gas-phase reaction e + TeCl(SH) → Te(SH) + Cl⁺ + 2e by CCSD(T)//ωB97X-D3(BJ) (remark: not checked against measurements) → 0 K thermochemical threshold energy 15.46 eV
reaction AlOF2(g) + e⁻ → AlF2(g) + O⁻(g) by r²SCAN-D4//ωB97X-D3(BJ) (remark: not checked against measurements) → 0 K thermochemical threshold energy 3.07 eV
electron-induced dipolar dissociation of gaseous MgCl(SH) into MgCl⁺ and SH⁻ by B2GP-PLYP-D3(BJ)//ωB97X-D3(BJ) (remark: not checked against measurements) → 0 K thermochemical threshold energy 9.03 eV
gas-phase dissociative ionization e⁻ + C2F5CH=CH2 → CH2CHCF2 + CF3⁺ + 2 e⁻, parent molecule: 3,3,4,4,4-pentafluoro-1-butene by r²SCAN-D4//ωB97X-D3(BJ) → 0 K thermochemical threshold energy 12.22 eV
the gas-phase dissociative electron attachment e⁻ + MoCl2(NCMe) → MoCl(NCMe) + Cl⁻, NCMe: acetonitrile by PBE0-D3(BJ)//ωB97X-D3(BJ) (remark: not checked against measurements; a ground state's spin is unsure) → 0 K thermochemical threshold energy 0.69 eV
dissociative attachment process e + V(SiH3)Cl3 → Cl + V(SiH3)Cl2⁻ in the gas phase by B2GP-PLYP-D3(BJ)//ωB97X-D3(BJ) (remark: not checked against measurements; spin-contaminated) → 0 K thermochemical threshold energy 0.66 eV
gas-phase dissociative ionization e⁻ + AlMe(NiPr2) → AlMe + NiPr2⁺ (rearranged) + 2 e⁻ by ωB97M-V//ωB97X-D3(BJ) (remark: not checked against measurements) → 0 K thermochemical threshold energy 7.24 eV
gas-phase ion-pair formation e⁻ + BMe2(NCO) → BMe2⁺ + NCO⁻ + e⁻ by B2GP-PLYP-D3(BJ)//ωB97X-D3(BJ) (remark: not checked against measurements) → 0 K thermochemical threshold energy 8.33 eV
dissociative ionization of gas-phase Rh(O)H by electron impact to give RhO⁺ + H + 2e⁻ by B2GP-PLYP-D3(BJ)//ωB97X-D3(BJ) (remark: not checked against measurements) → 0 K thermochemical threshold energy 11.16 eV
polar dissociation of an isolated BF2Cl molecule to BFCl⁺ and F⁻ by electron impact by B2GP-PLYP-D3(BJ)//ωB97X-D3(BJ) (remark: not checked against measurements) → 0 K thermochemical threshold energy 11.65 eV
the gas-phase ion-pair formation e⁻ + FCN → CF⁻ + N⁺ + e⁻, parent molecule: cyanogen fluoride by CCSD(T)//ωB97X-D3(BJ) (remark: not checked against measurements) → 0 K thermochemical threshold energy 21.21 eV
dissociative attachment process e + CFBrI2 → F + CBrI2⁻ in the gas phase by B2GP-PLYP-D3(BJ)//ωB97X-D3(BJ) (remark: not checked against measurements) → 0 K thermochemical threshold energy 1.85 eV
gas-phase dissociative ionization e⁻ + ZrCpBr → ZrCp⁺ + Br + 2 e⁻ by r²SCAN-D4//ωB97X-D3(BJ) (remark: not checked against measurements) → 0 K thermochemical threshold energy 10.43 eV
the gas-phase dissociative electron attachment e⁻ + AsH2(SiMe3) → AsH(SiMe3)⁻ + H by B2GP-PLYP-D3(BJ)//ωB97X-D3(BJ) (remark: not checked against measurements) → 0 K thermochemical threshold energy 1.52 eV
the gas-phase dissociative ionization e⁻ + RhF3 → RhF2 + F⁺ + 2 e⁻ by ωB97M-V//ωB97X-D3(BJ) (remark: not checked against measurements) → 0 K thermochemical threshold energy 19.83 eV
gas-phase dissociative electron attachment e⁻ + SiMe3(iBu) → SiMe2(iBu)⁻ + CH3 by B2GP-PLYP-D3(BJ)//ωB97X-D3(BJ) (remark: not checked against measurements) → 0 K thermochemical threshold energy 2.95 eV
polar dissociation of an isolated WH2F4 molecule to WHF4⁺ and H⁻ by electron impact by CCSD(T)//ωB97X-D3(BJ) (remark: not checked against measurements) → 0 K thermochemical threshold energy 10.34 eV
dissociative ionization of gas-phase MoCl(CO)5 by electron impact to give Mo(CO)5⁺ + Cl + 2e⁻ by PBE0-D3(BJ)//ωB97X-D3(BJ) (remark: not checked against measurements) → 0 K thermochemical threshold energy 10.87 eV
dissociative attachment process e + InFBr2 → Br + InFBr⁻ in the gas phase by CCSD(T)//ωB97X-D3(BJ) (remark: not checked against measurements) → 0 K thermochemical threshold energy -0.16 eV
dissociative ionization of gaseous CH2=CF to C2HF⁺ + H + 2e⁻ by electron impact, parent molecule: 1-fluorovinyl radical by ωB97M-V//ωB97X-D3(BJ) (remark: not checked against measurements) → 0 K thermochemical threshold energy 13.14 eV
gas-phase dissociative electron attachment e⁻ + HfCpH2 → HfH2⁻ + Cp by PBE0-D3(BJ)//ωB97X-D3(BJ) (remark: not checked against measurements) → 0 K thermochemical threshold energy 4.18 eV
gas-phase ion-pair formation e⁻ + Ru(allyl)(CO) → Ru(allyl)⁻ + CO⁺ + e⁻ by ωB97M-V//ωB97X-D3(BJ) (remark: not checked against measurements; a ground state's spin is unsure; spin-contaminated; lacks the spin-orbit correction) → 0 K thermochemical threshold energy 15.90 eV
polar dissociation of an isolated GaH2(OH2) molecule to GaH(OH2)⁺ and H⁻ by electron impact by PBE0-D3(BJ)//ωB97X-D3(BJ) (remark: not checked against measurements) → 0 K thermochemical threshold energy 8.47 eV
reaction Cu(C2H4)(g) + e⁻ → Cu⁻(g) + C2H4(g) by B2GP-PLYP-D3(BJ)//ωB97X-D3(BJ) (remark: not checked against measurements) → 0 K thermochemical threshold energy -0.84 eV
dissociative electron attachment to gas-phase GeH3(OH) producing GeH3⁻ and OH by r²SCAN-D4//ωB97X-D3(BJ) (remark: not checked against measurements) → 0 K thermochemical threshold energy 2.48 eV
gas-phase dissociative ionization e⁻ + GeMe3(SiMe3) → GeMe3⁺ + SiMe3 + 2 e⁻ by PBE0-D3(BJ)//ωB97X-D3(BJ) (remark: not checked against measurements) → 0 K thermochemical threshold energy 9.42 eV
the gas-phase dissociative electron attachment e⁻ + GaHF2 → GaF2 + H⁻ by PBE0-D3(BJ)//ωB97X-D3(BJ) (remark: not checked against measurements) → 0 K thermochemical threshold energy 2.66 eV
dissociative ionization of gas-phase AsO2Br by electron impact to give AsOBr⁺ + O + 2e⁻ by PBE0-D3(BJ)//ωB97X-D3(BJ) (remark: not checked against measurements) → 0 K thermochemical threshold energy 13.12 eV
gas-phase dissociative ionization e⁻ + BH3(PMe3) → BH3⁺ + PMe3 + 2 e⁻ by PBE0-D3(BJ)//ωB97X-D3(BJ) (remark: not checked against measurements) → 0 K thermochemical threshold energy 13.63 eV
gas-phase dissociative ionization e⁻ + SiF2(NEtMe) → SiF(NEtMe) + F⁺ + 2 e⁻ by r²SCAN-D4//ωB97X-D3(BJ) (remark: not checked against measurements) → 0 K thermochemical threshold energy 22.24 eV
the gas-phase dissociative ionization e⁻ + ZrCl4(OH2) → ZrCl3(OH2) + Cl⁺ + 2 e⁻ by ωB97M-V//ωB97X-D3(BJ) (remark: not checked against measurements) → 0 K thermochemical threshold energy 17.70 eV
gas-phase dissociative ionization e⁻ + BH(NMe2) → BH⁺ + NMe2 + 2 e⁻ by B2GP-PLYP-D3(BJ)//ωB97X-D3(BJ) (remark: not checked against measurements) → 0 K thermochemical threshold energy 14.27 eV